rhombohedral ordered RuSi$_{0.75}$Ge$_{0.25}$ (R3, no. 146) by rSCAN (remark: doubtful: it includes the strain energy of another functional's geometry) -> E$_{form}$ -0.53 eV/atom
PtCo4Ni3 (P3m1) by PBEsol -> E$_{form}$ 0.05 eV/atom
tetragonal Ru$_{3}$PtNiAl$_{5}$ (P4mm, no. 99) by r2SCAN -> E$_{form}$ -0.84 eV/atom
monoclinic ZnFe$_{2}$Se$_{4}$ (C2/m, no. 12) by r2SCAN (remark: doubtful: the cell isn't fully relaxed) -> E$_{form}$ -0.29 eV/atom
monoclinic NaTe$_{3}$ (C2/m, no. 12) by PBEsol -> E$_{form}$ -0.30 eV/atom [expt.: NaTe3 (P-3c1): formation enthalpy -50.3 kcal/mol, or -0.545 eV/atom (298 K)]
monoclinic W$_{5}$Se$_{8}$ (C2/m, no. 12) by r2SCAN -> E$_{form}$ -0.31 eV/atom
orthorhombic LaNiGaSi (Cmcm, no. 63) by r2SCAN -> E$_{form}$ -0.76 eV/atom
rhombohedral Ca$_{4}$Zn$_{2}$Al (R$\bar{3}$m, no. 166) by PBEsol -> E$_{form}$ -0.15 eV/atom
rhombohedral NiSnCl$_{6}$ (R$\bar{3}$, no. 148) by optB88-vdW -> E$_{form}$ -1.03 eV/atom
monoclinic Sr$_{2}$Mg$_{2}$AgAu$_{3}$Zn$_{2}$ (C2, no. 5) by MACE-MPA-0 (machine-learned potential) -> E$_{form}$ -0.47 eV/atom
monoclinic CsRb$_{3}$Mg$_{2}$Sn$_{2}$ (Pm, no. 6) by LDA -> E$_{form}$ -0.26 eV/atom
Rb2KCu3Bi2 (R-3m) by HSE06 -> E$_{form}$ -0.20 eV/atom